Simulation summary

LC-ωPBE-D3(BJ)/SMD//B3LYP-D4 gives the breaking of the Hf-O bond by HF(aq) in hafnium silicate modeled as the cluster HfF$_3$-OSi(OH)$_3$ (3 further explicit waters, etchant at 1 mol/L, an alternative to the lowest path found, a path on which the metal first binds the new group) (remark: this method missed its lab check; the metal has fewer neighbors than in many solids, so may react far more easily than its film; the metal may hold too few waters; ωB97M-V's barriers on metals are below measured ones; forms with a further bridge, which can be much lower, were left out) a Gibbs energy barrier at 25 °C (largest rise from the reactants or any minimum reached first) of 47.3 kJ/mol.
r²SCAN-D4//PBE0-D3(BJ) predicts that the gas-phase reaction Hf(NMe2)3(OH) → Hf(NMe2)2(OH) + NMe2 (remark: not checked against measurements) has a bond dissociation enthalpy at 298 K of 360.3 kJ/mol.
DFT-PBEsol gives polar orthorhombic (Pca21) Hf$_{0.5}$Zr$_{0.5}$O$_2$ with Al on 12.5% of the cation sites and Ta on 12.5% of the cation sites (stress-free, one quasi-random Hf12Zr12Al4Ta4O64 cell, lowest unconstrained path found for polarization reversal in 32 formula units) (remark: not checked against measurements; the saddle is unconfirmed) a switching barrier of 23.4 meV per formula unit.
rev-vdW-DF2//r²SCAN+rVV10 predicts that the reaction OH(surface) + HBr(g) → Br(surface) + H2O(g) on OH-covered m-HfO$_2$($\bar{1}$11) with 2.3 nm⁻² on-top and 2.3 nm⁻² bridge-bonded OH, after one-for-one Br-for-OH exchange of 3.1 OH nm⁻² (1.31 nm² cell) (remark: not checked against measurements) has a mean reaction energy (from zero up to this coverage) of -0.39 eV and a mean reaction energy (from 1.5 per nm² up to this coverage) of -0.25 eV.
LAK on r²SCAN geometries gives an O atom (neighbours Ga at 1.96 Å (which has 5 O), Zn at 2.10 Å (5 O), In at 2.13 Å (5 O), Ga at 2.20 Å (4 O); 1.94 Å from the defect) at an O vacancy (charge +1; the missing O was bonded to 1 In and 2 Ga; nearest metals Ga at 1.7 Å, Ga at 1.9 Å, In at 2.6 Å, Ga at 3.1 Å and Zn at 3.4 Å) in In-Ga-Zn oxide (amorphous, 2:1:2 metal atomic ratio) (remark: not checked against measurements; a learned potential made the glass; this form is never the stable one in HSE06) an isotropic ¹⁷O hyperfine coupling of -42.2 MHz, a principal ¹⁷O hyperfine value (smallest in size) of -32.0 MHz, a principal ¹⁷O hyperfine value (middle in size) of -32.3 MHz and a principal ¹⁷O hyperfine value (largest in size) of -62.4 MHz.
rev-vdW-DF2 predicts that Al(CH$_3$)$_3$Cl* + Ta(CH$_3$)$_3$Cl* → Ta(CH$_3$)$_4$Cl* + Al(CH$_3$)$_2$Cl* on Al$_3$Ta(110) (Al termination) (remark: this method puts whole depositions too far uphill) has a reaction energy (each species adsorbed separately) of 0.19 eV.
ωB97M-V//ωB97X-D3(BJ) gives gaseous Cu(acac)(NH3) (name: (acetylacetonato)(ammine)copper) (remark: not checked against measurements; the double hybrid and the other functionals disagree) a vertical ionization energy of 7.03 eV and an adiabatic ionization energy of 6.58 eV.
HSE06 on r²SCAN geometries predicts that an In atom (bonded to 6 O; 3.68 Å from the defect) at an O vacancy holding one H (charge +1; as H on metal; the missing O was bonded to 1 In, 1 Ga and 2 Zn; nearest metals In at 2.0 Å, Zn at 2.3 Å, Zn at 2.4 Å, Ga at 2.7 Å and Zn at 3.5 Å) in In-Ga-Zn oxide (amorphous, 1:1:2 metal atomic ratio) (remark: such values missed their lab check, which had only other elements; a learned potential made the glass; includes a lasting rearrangement of the glass) has a quadrupole coupling C_Q of ¹¹⁵In of 241 MHz.
CCSD(T)//ωB97X-D3(BJ) gives OH⁻ formation from SbO(OH) by gas-phase DEA with loss of neutral SbO (remark: not checked against measurements) a thermochemical threshold energy at 0 K of 1.91 eV.
DFT (r2SCAN) predicts that an O atom (bonded to 4 In; 2.90 Å from the defect) at interstitial H (charge -1; as H on metal; nearest metals Ga at 1.5 Å, In at 2.3 Å, In at 2.5 Å, In at 3.3 Å and Ga at 3.4 Å) in amorphous indium-gallium oxide (3:1 In:Ga) (remark: such values missed their lab check; a learned potential made the glass; usually not the lowest form at this charge; includes a lasting rearrangement of the glass) has a quadrupole coupling C_Q of ¹⁷O of 1.93 MHz and a field-gradient asymmetry η of 0.72.
B2GP-PLYP-D3(BJ)//ωB97X-D3(BJ) predicts that gaseous Cu(PH3) (name: (phosphine)copper) (remark: not checked against measurements) has a vertical ionization energy of 5.87 eV, an adiabatic ionization energy of 5.79 eV, a vertical electron affinity of 0.33 eV, an adiabatic electron affinity (the anion is in loosely held pieces) of 0.73 eV and an anion vertical detachment energy (the anion is in loosely held pieces) of 1.19 eV.
transition-state theory on rev-vdW-DF2//r²SCAN+rVV10 predicts that HfCl4 adsorbed on amorphous TiO$_2$ with 4.1 OH/nm² (1.46 nm² cell) (remark: not checked against measurements; one patch of a glass that a learned potential made) has a Arrhenius activation energy of molecular desorption (250 °C) of 1.61 eV, a log10 of the rate constant of molecular desorption in s⁻¹ (150 °C) of -1.6, a log10 of the rate constant of molecular desorption in s⁻¹ (250 °C) of 2.1, a log10 of the rate constant of molecular desorption in s⁻¹ (350 °C) of 4.6 and a log10 of the rate constant of molecular desorption in s⁻¹ (450 °C) of 6.4.
rev-vdW-DF2 gives the cleavage of cyclo[CH(SiH)CHCHCHCH]* to C5H5* and SiH* over Si-terminated RhSi(011) (MnP-type cell with b < a < c) (remark: this method missed its lab check) an activation barrier from the adsorbed reactant of 0.65 eV.
optB88-vdW//rev-vdW-DF2 gives the reaction CHCHCHCHCH* + O* → CHCHCHCHC* + OH* on Ru(0001) (remark: the same calculation in rev-vdW-DF2 missed its lab check) an activation barrier from the separately adsorbed reactants of 1.41 eV.
RPBE predicts that Cl substitution for Si at the (103)[010] symmetric tilt GB in C11b-type MoSi$_2$ (one solute atom per 0.99 nm²) (remark: not checked against measurements) has a Rice-Wang change in the work of separation per solute atom (negative if embrittling) (solute left where the cleavage finds it) of -3.46 eV.
RPBE//r²SCAN+rVV10 predicts that the reaction SbH* → Sb* + H* (decomposition of an adsorbed fragment; the group's H moves to a surface Si atom that is two bonds from its site) bridging the two atoms of one dimer (Si and Si) on otherwise clean Si(001)-(2×1) surface (2.36 nm² cell) (remark: r2SCAN+rVV10 missed its lab check on barriers) has an activation barrier of 0.37 eV and a reverse barrier of 0.77 eV.
transition-state theory with Eckart tunneling on CCSD(T)//ωB97X-D3(BJ) gives the gas-phase reaction GaF$_3$ + HCl → GaClF$_2$ + HF (remark: the same calculation in ωB97M-V missed its lab check on rates; overstated, as the saddle lies below the reactants; its basis overbinds saddles with such heavy atoms, so the barrier is probably too low) a log10 of the rate constant in cm³ molecule⁻¹ s⁻¹ (100 °C, high-pressure limit) of -9.6, a log10 of the rate constant in cm³ molecule⁻¹ s⁻¹ (200 °C, high-pressure limit) of -10.0, a log10 of the rate constant in cm³ molecule⁻¹ s⁻¹ (300 °C, high-pressure limit) of -10.4 and a log10 of the rate constant in cm³ molecule⁻¹ s⁻¹ (400 °C, high-pressure limit) of -10.7.
r²SCAN+rVV10 gives a surface Zn atom (bonded to 3 O, and to N of the adsorbate; 1.5 Å below the adsorbate-free surface's top heavy atom) beside intact adsorbed HfCp(NMe2)3 on pristine surface of amorphous InGaZnO$_4$ (coverage 0.86 per nm²) (remark: one small patch, and a learned potential made the glass) a shortest bond length Zn-O of 1.95 Å, a longest bond length Zn-O of 2.09 Å and a bond length Zn-N (to the adsorbate) of 2.06 Å.
DFT (r2SCAN) gives an As3≡Ga• dangling bond near the HfO$_2$/GaAs(110) interface (0.9 Å into the GaAs from interface 2, the lower (110) face of GaAs against HfO2) (remark: one site in one model; the same calculation in HSE06 failed its lab check on Si and SiC) an effective correlation energy U (charge 0) of 0.09 eV.
RPBE//rev-vdW-DF2 gives the net ALD reaction MoCl$_5$ (g) + 5/4 Si$_2$H$_6$ (g) → Mo (s) + 5/2 SiCl$_2$ (g) + 15/4 H$_2$ (g) (remark: this method missed its lab check, putting depositions too far uphill) an electronic reaction energy of 0.13 eV, a reaction free energy with each gas at 1 bar (200 °C) of -2.52 eV, a reaction free energy with each gas at 1 bar (300 °C) of -3.01 eV and a reaction free energy with each gas at 1 bar (400 °C) of -3.51 eV.
PBEsol (partly with r²SCAN force constants) + T-matrix and Boltzmann transport gives boron on the magnesium site in periclase (MgO) (charge +1, B relaxed off the site, no free-carrier scattering) (remark: the same calculation in r2SCAN missed its lab check on dopants that give free carriers; the defect's scattering is probably a little low) a lattice thermal conductivity at 300 K (1e17 defects/cm³) of 54.2 W/(m K), a lattice thermal conductivity at 300 K (1e18 defects/cm³) of 54.0 W/(m K), a lattice thermal conductivity at 300 K (1e19 defects/cm³) of 52.0 W/(m K), a lattice thermal conductivity at 300 K (1e20 defects/cm³) of 40.4 W/(m K) and a lattice thermal conductivity at 300 K (1e21 defects/cm³) of 21.0 W/(m K).
r²SCAN with a full core hole gives an O atom (neighbours In at 2.01 Å (which has 5 O), In at 2.12 Å (5 O), In at 2.12 Å (6 O)) in amorphous indium-zinc oxide (1:1 In:Zn) (defect-free, quenched sample 4, 1 eV broadening, energy scale calibrated to ZnO's measured peak) (remark: not checked against measurements; a learned potential made the glass) a peak cross-section of the O K-edge absorption (1st of 3 peaks) of 1.12 Mb, a peak cross-section of the O K-edge absorption (2nd of 3 peaks) of 0.64 Mb and a peak cross-section of the O K-edge absorption (3rd of 3 peaks) of 0.54 Mb.
PBEsol + Boltzmann transport with a constant mean free path gives hexagonal Ti$_5$Ge$_3$ (P6$_3$/mcm) (r2SCAN structure) (remark: the same calculation in r2SCAN missed its lab check) an apparent carrier density from the size of the mean Hall coefficient at 295 K of 12.1 ×10²² cm⁻³ and a Hall mobility at 295 K per nm of mean free path of 0.223 cm²/(V s).
r²SCAN ΔSCF on r²SCAN+rVV10 geometries predicts that a surface Co atom (bonded to 7 Si, and to C of the adsorbate; 0.4 Å below the adsorbate-free surface's top heavy atom) beside intact adsorbed CF2 on (111)-oriented CoSi$_2$ with a bare surface ending in the atomic planes Si, Co, Si (coverage 0.91 per nm²) (remark: its lab check passed, but had no case like this; at best metastable, as a reacted form is lower) has a core-level Co 2p3/2 binding-energy shift (relative to the substrate's own line) of -0.03 eV, an initial-state part of the Co 2p3/2 shift (relative to the substrate's own line) of 0.09 eV and a final-state (screening) part of the Co 2p3/2 shift (relative to the substrate's own line) of -0.12 eV.